Q: What does DFT-PBE give for Ge3Si13 (space group Pm) (-1.5% biaxial strain in the (001) plane)?
A: The direction-averaged hole mass m<sub>h</sub> (harmonic mean) is 0.194 m0, the energy relative to the unstrained structure is 6.295 meV/atom and the average in-plane stress (tensile positive) is -3.215 GPa.

Q: What does DFT-PBEsol give for Be<sub>2</sub>Zn<sub>3</sub>S<sub>4</sub>Se (space group R3m, #160) (uniaxially strained by +0.8% along [11-20])?
A: The direction-averaged hole mass m<sub>h</sub> (harmonic mean) is 0.475 m0, the energy relative to the unstrained structure is 0.335 meV/atom and the longitudinal stress in uniaxial tension (+) or compression (−) is 0.843 GPa.

Q: What does DFT-PBEsol give for GaAlO<sub>3</sub> (space group Pmn2<sub>1</sub>, #31) (remark: doubtful)?
A: The direction-averaged hole mass m<sub>h</sub> (harmonic mean) is 2.396 m0.

Task: estimate the DFT (LDA) result for InCu<sub>7</sub>O<sub>4</sub> (space group C2/m, #12) (uniaxially strained by +0.5% along [001]).
Answer: direction-averaged hole mass m<sub>h</sub> (harmonic mean) 1.466 m0

Q: What does DFT-PBE give for Be<sub>3</sub>HgO<sub>4</sub> (space group I-42m, #121) (remark: doubtful)?
A: The direction-averaged hole mass m<sub>h</sub> (harmonic mean) is 2.034 m0.

Q: What does DFT-PBE give for MgNb<sub>2</sub>O<sub>6</sub> (magnesium niobate) (space group Cmmm, #65)?
A: The direction-averaged hole mass m<sub>h</sub> (harmonic mean) is 2.286 m0 and the energy relative to the P42/mnm ordering is 33.13 meV/atom.

Q: What does rev-vdW-DF2 give for Ge<sub>2</sub>SeTe (space group Pmn2<sub>1</sub>, #31) (remark: doubtful: the gap is so narrow that the bands may be inverted)?
A: The direction-averaged hole mass m<sub>h</sub> (harmonic mean) is 0.173 m0.

Task: estimate the WC result for rhombohedral aluminium carbide ((0001)-plane biaxial strain: -1.5%).
Answer: direction-averaged hole mass m<sub>h</sub> (harmonic mean) 0.752 m0